formula & space group & case & method & remark & result \\
\hline
Ti2As2O & Cmcm & - & MACE-MPA-0 (machine-learned potential) & - & θ_D^el 234.7 K \\
GaAlFe2F10 & #12 & - & HSE06 & - & net magnetic moment μ 0.6 μ_B/atom \\
CoFeB2 & #26 & - & PBEsol & - & mean atomic volume 8 A^3/atom \\
molybdenum tetraboride & #71 & neutral missing Mo atom, 25-atom cell, Mo-rich growth conditions & revPBE & doubtful: it includes the strain energy of another functional's geometry & defect formation enthalpy ΔH_f 4.6 eV \\